Computed values

formula	symmetry	method	result
Ni14VNb	P4/mmm	DFT (r2SCAN)	average QTAIM charge of Nb 1.27 e; average QTAIM charge of V 1.18 e; average QTAIM charge of Ni -0.17 e
Ta4Ti2Ge3C3	C2/c	DFT (r2SCAN)	average QTAIM charge of Ti 1.51 e; average QTAIM charge of Ta 1.49 e; average QTAIM charge of Ge -0.98 e; average QTAIM charge of C -2.01 e
Cs2GeH4	P21/m	r²SCAN+rVV10	average QTAIM charge of Cs 0.79 e; average QTAIM charge of Ge 0.51 e; average QTAIM charge of H -0.52 e
Al7Sr6O16F	I-42d	DFT (r2SCAN)	average QTAIM charge of Sr 1.63 e; average QTAIM charge of Al 2.56 e; average QTAIM charge of O -1.68 e; average QTAIM charge of F -0.87 e
Hg2CaRb3Br9	P-3m1	r²SCAN+rVV10	average QTAIM charge of Rb 0.89 e; average QTAIM charge of Ca 1.53 e; average QTAIM charge of Hg 0.79 e; average QTAIM charge of Br -0.64 e
Ir4MgCa2Ge3	P-4m2	DFT (r2SCAN)	average QTAIM charge of Ca 1.44 e; average QTAIM charge of Mg 1.57 e; average QTAIM charge of Ir -1.29 e; average QTAIM charge of Ge 0.23 e
Ag2Sr4O	I4/mmm	DFT (r2SCAN)	average QTAIM charge of Sr 1.30 e; average QTAIM charge of Ag -1.82 e; average QTAIM charge of O -1.57 e
TlSbSeS	P-1	r²SCAN+rVV10	average QTAIM charge of Tl 0.58 e; average QTAIM charge of Sb 1.07 e; average QTAIM charge of Se -0.77 e; average QTAIM charge of S -0.88 e
Sc2Hf3Co2	C2/m	DFT (r2SCAN)	average QTAIM charge of Sc 1.33 e; average QTAIM charge of Hf 0.58 e; average QTAIM charge of Co -2.20 e
ScAgIn	P-62m	DFT (r2SCAN)	average QTAIM charge of Sc 1.53 e; average QTAIM charge of Ag -1.16 e; average QTAIM charge of In -0.37 e
Pd4La2Ge3As	P4mm	DFT (r2SCAN)	average QTAIM charge of La 1.61 e; average QTAIM charge of Pd -0.53 e; average QTAIM charge of Ge -0.16 e; average QTAIM charge of As -0.61 e
Pt2RuZr	P4/mmm	DFT (r2SCAN)	average QTAIM charge of Zr 1.82 e; average QTAIM charge of Ru -0.23 e; average QTAIM charge of Pt -0.80 e
lithium tartrate (C4H4Li2O6)	C2	r²SCAN+rVV10	average QTAIM charge of Li 0.90 e; average QTAIM charge of H 0.36 e; average QTAIM charge of C 1.14 e; average QTAIM charge of O -1.30 e
C16H20Cu2MgN2O22	P-1	r²SCAN+rVV10	average QTAIM charge of N 0.34 e; average QTAIM charge of H 0.54 e; average QTAIM charge of Cu 1.27 e; average QTAIM charge of Mg 1.78 e; average QTAIM charge of C 0.55 e; average QTAIM charge of O -1.12 e
Eu2O2Te	I4/mmm	DFT (r2SCAN)	average QTAIM charge of Eu 1.87 e; average QTAIM charge of O -1.33 e; average QTAIM charge of Te -1.07 e
PaPtNaS3	Cmcm	DFT (r2SCAN)	average QTAIM charge of Na 0.89 e; average QTAIM charge of Pt -0.29 e; average QTAIM charge of Pa 2.21 e; average QTAIM charge of S -0.94 e